First-principles data

CsSb2Se4 in P-1, #2 | HSE06 | calculated band gap 1.57 eV
Cd3Sc2Ge3O12 in Ia-3d | r²SCAN | electron density of states mass 0.33 m_e | effective density of conduction states at 300 K 4.8e+18 per cm³ | distance to the next conduction band 1.97 eV | hole mass 11 m_e | hole density of states mass 17 m_e | effective density of valence states at 300 K 1.8e+21 per cm³
Br4CsLiPb in P21/m, #11 | r2SCAN+rVV10 | mean electron effective mass 1.70 m_e
BaAcNpO6 in P-31c | r2SCAN shifted to the HSE06 gap with spin–orbit coupling | refractive index at long wavelengths 1.97 | electronic permittivity 3.89 | refractive index at 589 nm 2.04 | birefringence at long wavelengths 0.141 | birefringence at 589 nm 0.157 | Abbe number 17
Cd2O6TeTl2 in C2/m, #12 | r²SCAN | r2SCAN gap without the coupling 1.58 eV
AuCoNNi2 in P4/mmm, #123 | r²SCAN | colour CIELAB (L*) 74 | colour CIELAB (a*) 0.00 | colour CIELAB (b*) 8 | colour CIELAB (C*) 8
Al4LaNi in Pmma, #51 | r²SCAN | mean interband ε2 from 800 to 2500 nm 37
LaSn2 in Cmmm, #65 | r²SCAN | states at the Fermi level per eV per atom of its element (La 5d) 0.41 | states at the Fermi level per eV per atom of its element (La 4f) 0.089 | states at the Fermi level per eV per atom of its element (Sn 5s) 0.033 | states at the Fermi level per eV per atom of its element (Sn 5p) 0.36